compound	space group	system	theory	conduction-band effective mass [m0]
Sn2BiTaO6	No. 25	-	TPSS	0.64
MgSn3O4	-	atomically thin sheet	DFT-PBEsol	0.55
ScCu2InO4	No. 10	+1% biaxial strain in the (001) plane	mBJ	0.72
Lu2InGaO6	No. 164	-	DFT-PBE	0.25